Simulation summary

[HISS] YInGe2O7 (space group C2, #5), +2% biaxial strain in the (001) plane: theoretical direct band gap = 5.595 eV
[PBEsol] intermetallic Rb2CuBi (space group Cmcm, #63): enthalpy of formation = -0.2 eV/atom
[LDA] SnCdTe2 (tin cadmium telluride) (space group P3m1, #156), +3% biaxial strain in the (0001) plane, other dimensions held: elastic strain energy = 13.42 meV per atom, half-trace of the in-plane stress tensor (compression negative) = 2.052 GPa
[r2SCAN+SOC] Hf2AuC (hafnium gold carbide) (space group R3m, #160): enthalpy of formation = -0.8 eV/atom
[MS2] intermetallic Al2RuPd (space group Fm-3m, #225): DOS near EF (about ±0.2 eV) = 0.341 states/eV per atom
[PBEsol] Hf2CdC (space group R-3m): enthalpy of formation = -0.6 eV/atom
[PBEsol] In3BP4 (space group R3m, #160): enthalpy of formation = 0.1 eV/atom
[r2SCAN] GaSbAs2 (space group R-3m, #166), on the lattice of GaAlAs2: basal-plane ρλ = 9.462 10⁻¹⁶ Ω m², product of resistivity and electron mean free path along the c direction = 8.555 10⁻¹⁶ Ω m²
[r2SCAN+SOC] AlTlSb2 (aluminum thallium antimonide) (space group I-42d, #122): volume per atom = 33 Å³/atom
[PBEsol] ordered Cd0.5Mg0.5S0.75Se0.25 (space group Pmm2, #25): lowest ω_opt(Γ) (< 0 if imaginary) = 43.55 cm⁻¹, average ε∞ = 5.299, direction-averaged n(0) = 2.302
[LDA+U] CuVO3 (space group Cm): theoretical band gap Eg = 1.5 eV
[HSE06+D3(BJ)] ordered Hf0.5Zr0.5SeTe (space group Cm, #8), -1.5% biaxial strain in the (100) plane: DOS near EF (about ±0.2 eV) = 0.131 states/eV per atom, elastic strain energy = 3.836 meV per atom, half-trace of the in-plane stress tensor (compression negative) = -1.559 GPa
[LDA] Ba2P (space group Fm-3m): elastic modulus C44 = 4.79 GPa, Hill-averaged Poisson ratio = 0.383, vL (polycrystal) = 3.118 km/s, shear sound speed (polycrystalline) = 1.357 km/s, Debye temperature derived from elastic moduli = 139.5 K
[vdW-DF-cx] D03 Mg3La: theoretical band gap Eg = 0.0 eV; vs lab value: band gap = 0 eV (a metal, no gap)
[PBEsol] Be2CdZn2S5 (space group R3m), +3% biaxial strain in the (11-20) plane: volume per atom = 19 Å³/atom
[r2SCAN] intermetallic Ca2Pd3Ga (space group R-3m, #166): volume per atom = 19 Å³/atom